Computed values

compound  system  theory  remark  result
amorphous In-Ga-Zn-O (In:Ga:Zn = 2:1:2)  In atom (bonded to 5 O at 2.08 to 2.15 Å), defect-free quenched configuration #1  LAK on r2SCAN geometries  such values missed their lab check, which had only other elements; a learned potential made the glass  ¹¹⁵In C_Q 272 MHz
low-density amorphous InGaZnO<sub>4</sub> (5.24 g/cm³)  In atom (bonded to 5 O; 3.56 Å from the defect) at interstitial H (charge -1; as H on metal; nearest metals Zn at 1.6 Å, Zn at 1.7 Å, Ga at 3.0 Å, In at 3.1 Å and Zn at 3.1 Å)  LAK on r2SCAN geometries  such values missed their lab check, which had only other elements; a learned potential made the glass; usually not the lowest form at this charge; includes a lasting rearrangement of the glass  ¹¹⁵In C_Q 214 MHz
amorphous In-Zn-O with In:Zn = 2:1  In atom (bonded to 4 O and 1 H; to 5 O without the defect; 1.86 Å from the defect) at an O vacancy holding two H (charge +2; as one H on metal and a hydroxyl; the missing O was bonded to 2 In and 2 Zn; nearest metals In at 2.0 Å, Zn at 2.1 Å, In at 2.7 Å, Zn at 3.3 Å and Zn at 3.4 Å)  HSE06 on r2SCAN geometries  such values missed their lab check, which had only other elements; a learned potential made the glass  ¹¹⁵In C_Q 267 MHz
amorphous In-Ga-Zn-O (In:Ga:Zn = 3:1:1)  In atom (bonded to 6 O at 2.06 to 2.31 Å), defect-free quenched configuration #2  r2SCAN  such values missed their lab check, which had only other elements; a learned potential made the glass  ¹¹⁵In C_Q 83 MHz; quadrupole asymmetry parameter η 0.63